{"compound": "T-phase (P42/nmc) ZrO2 (110) film with 4 layers of metal ions and vacuum on both sides", "system": "indexing cell: 3.6 × 3.6 × 5.2 Å, in-plane lattice: relaxed, reference area: as cut, surfaces: bare, symmetry: fixed", "method": "r²SCAN+rVV10", "remark": "not checked against measurements; keeps its phase only while its symmetry is held", "average cation Bader charge in cation layer 1 from the surface (averaged over both surfaces) [e]": 2.60, "average cation Bader charge in cation layer 2 from the surface (averaged over both surfaces) [e]": 2.67}
{"compound": "polar o-phase (Pca21) Hf0.5Zr0.5O2 (111) film with 5 layers of metal ions and vacuum on both sides", "system": "P ∥ c, alternating Hf/Zr planes, ε_biaxial = -1.5%, clean", "method": "r²SCAN+rVV10", "remark": "not checked against measurements", "layer-averaged cation Bader charge (cation layer 1, numbered from the positive face of the polarisation) [e]": 2.64, "layer-averaged cation Bader charge (cation layer 2, numbered from the positive face of the polarisation) [e]": 2.67, "layer-averaged cation Bader charge (cation layer 3, numbered from the positive face of the polarisation) [e]": 2.67, "layer-averaged cation Bader charge (cation layer 4, numbered from the positive face of the polarisation) [e]": 2.67, "layer-averaged cation Bader charge (cation layer 5, numbered from the positive face of the polarisation) [e]": 2.64}
{"compound": "isolated slab with 5 metal-atom layers built from bulk P21/c HfO2 in the (-111) orientation", "system": "-3% equibiaxial strain, adsorbate-free", "method": "r²SCAN+rVV10", "remark": "not checked against measurements", "average cation Bader charge in cation layer 1 from the surface (averaged over both surfaces) [e]": 2.62, "average cation Bader charge in cation layer 2 from the surface (averaged over both surfaces) [e]": 2.64, "average cation Bader charge in cation layer 3 from the surface (averaged over both surfaces) [e]": 2.64}
{"compound": "unsupported (100) slab of rutile TiO2 (space group P42/mnm) containing 6 cation layers", "system": "2 added O per 54 Å² on each face, bound as peroxide, 2×2 supercell", "method": "r²SCAN+rVV10", "remark": "not checked against measurements", "average cation Bader charge in cation layer 1 from the surface (averaged over both surfaces) [e]": 2.28, "average cation Bader charge in cation layer 2 from the surface (averaged over both surfaces) [e]": 2.36, "average cation Bader charge in cation layer 3 from the surface (averaged over both surfaces) [e]": 2.36}